Cr2VO8 (space group C2/m), (001) surface
functional: r2SCAN+rVV10
specific surface energy: 0.2 J/m^2

2H-TaS₂, (101̄2) surface plane
functional: r2SCAN+rVV10
specific surface energy: 0.8 J/m^2

orthorhombic HfTiNbC₃ (space group Imm2), (010) surface plane
functional: r²SCAN
specific surface energy: 1.6 J/m^2

rhombohedral Ba₃W₂O₉ (space group R3̄c), (101̄4) surface plane
functional: r²SCAN
specific surface energy: 0.6 J/m^2

orthorhombic AcIr₂Ga₄ (space group Pnma), (102) surface plane
functional: r²SCAN
remark: perhaps lowered by a distortion
specific surface energy: 1.3 J/m^2

defect chalcopyrite HgAl₂Te₄, (110) surface plane
functional: r2SCAN+rVV10
remark: may be polar
specific surface energy: 0.6 J/m^2

tetragonal Zr₄TaAl₃ (space group I4/mcm), (211) surface plane
functional: r²SCAN
specific surface energy: 2.0 J/m^2

half-Heusler ZrCoSb (space group F4̄3m), (210) surface plane, without spin polarization
functional: r²SCAN
specific surface energy: 2.0 J/m^2

A15 V₃Co, (111) surface plane, without spin polarization
functional: r²SCAN
specific surface energy: 3.3 J/m^2

cubic DyPdCu₄ (space group F4̄3m), (211) surface plane
functional: r²SCAN
specific surface energy: 1.6 J/m^2

monoclinic Ca₃Al₂TiSi₃O₁₃F₂ (space group Cc), (111̄) surface plane
functional: r²SCAN
remark: perhaps lowered by a distortion
specific surface energy: 1.5 J/m^2

tetragonal Zr₂CuSb₃ (space group P4̄m2), (001) surface plane
functional: GGA-PBEsol
specific surface energy: 0.8 J/m^2

Nd2Au2Zn15 (space group R-3m), (0001) surface
functional: r²SCAN
specific surface energy: 1.1 J/m^2

tetragonal CuGa₃P₂Se₂ (space group P4̄m2), (001) surface plane
functional: r²SCAN
remark: may be polar
specific surface energy: 1.2 J/m^2

cubic Sc₄Ir₇Ge₆ (space group Im3̄m), (321) surface plane
functional: r²SCAN
specific surface energy: 2.0 J/m^2

LiMgPdAl (space group F-43m), (111) surface
functional: r²SCAN
specific surface energy: 1.0 J/m^2

tetragonal AgTaN₂ (space group I4̄2d), (101) surface plane
functional: r²SCAN
specific surface energy: 1.8 J/m^2

Zr3ZnO (space group Cmcm), (130) surface
functional: r²SCAN
specific surface energy: 1.6 J/m^2

orthorhombic Cu₃NbTe₂S₂ (space group Cmm2), (001) surface plane
functional: r²SCAN
specific surface energy: 0.5 J/m^2

rhombohedral Tb₂FeCo₃ (space group R3̄m), (011̄5) surface plane
functional: r²SCAN
specific surface energy: 1.6 J/m^2

orthorhombic ordered Mg₀.₅Cd₀.₅Se₀.₅S₀.₅ (space group Pna2₁), (100) surface plane
functional: r²SCAN
specific surface energy: 0.5 J/m^2

cubic Ta₄Fe₂N (space group Fd3̄m), (110) surface plane
functional: r²SCAN
specific surface energy: 3.0 J/m^2

MnCuAl2 (space group P4/mmm), (110) surface
functional: r²SCAN
specific surface energy: 1.5 J/m^2

hexagonal CsNdS₂ (space group P6₃/mmc), (0001) surface plane
functional: r2SCAN+rVV10
remark: may be polar
specific surface energy: 1.3 J/m^2

LiPt7 (space group Fm-3m), (211) surface
functional: r²SCAN
specific surface energy: 1.9 J/m^2

triclinic ordered Ba₂SiTe₂.₅Se₁.₅ (space group P1), (100) surface plane
functional: r2SCAN+rVV10
specific surface energy: 0.4 J/m^2

TiSnO4 (space group Cmmm), (130) surface
functional: r2SCAN+rVV10
specific surface energy: 1.5 J/m^2

orthorhombic Ti₃MoRe₂ (space group Cmmm), (131) surface plane
functional: r²SCAN
specific surface energy: 2.6 J/m^2

orthorhombic Ta₅Ru₆Rh (space group Immm), (112) surface plane
functional: GGA-PBEsol
specific surface energy: 2.8 J/m^2

Ca2Ni9Ga (space group Cmmm), (130) surface
functional: r²SCAN
specific surface energy: 1.8 J/m^2

Ca2Pt7AlP3 (space group I-4m2), (118) surface
functional: r²SCAN
specific surface energy: 1.2 J/m^2

orthorhombic La₃CuSn₂ (space group Pnma), (013) surface plane
functional: GGA-PBEsol
specific surface energy: 0.9 J/m^2